DFT results

1. ScRu2Si2 [Pbcm]: DFT-r2SCAN magnetic moment 0.00 μB/atom
2. Cd2CsCuTe3 [Ama2]: r²SCAN+rVV10 magnetic moment 0.00 μB/atom
3. Zr3Be3Si2B [P-62m]: DFT-r2SCAN magnetic moment 0.00 μB/atom
4. AsBiSc2 [P6_3/mmc]: DFT-r2SCAN magnetic moment 0.00 μB/atom
5. CNS2Sc [P4/nmm]: r²SCAN+rVV10 magnetic moment 0.00 μB/atom
6. CsKLa2O4 [C2/m]: DFT-PBEsol magnetic moment 0.00 μB/atom
7. BCsSe2 [Cmce]: r²SCAN+rVV10 magnetic moment 0.00 μB/atom
8. antiperovskite AlCY3: DFT-r2SCAN magnetic moment 0.00 μB/atom
9. Li3Pd2 [R-3m]: DFT-r2SCAN magnetic moment 0.00 μB/atom
10. Li4Tl2BeCl12 [P1]: r²SCAN+rVV10 magnetic moment 0.00 μB/atom
11. AuRhY3 [R3]: DFT-r2SCAN magnetic moment 0.00 μB/atom
12. FrO10Pb2Ta3 [Amm2]: DFT-r2SCAN magnetic moment 0.00 μB/atom
13. Ge2Ti2W [P4/mbm]: DFT-r2SCAN magnetic moment 0.00 μB/atom
14. PaN2 [Fm-3m]: DFT-r2SCAN magnetic moment 0.25 μB/atom
15. BaNaP [P6_3/mmc]: r²SCAN+rVV10 magnetic moment 0.00 μB/atom
16. H3KSr [R3c]: DFT-r2SCAN magnetic moment 0.00 μB/atom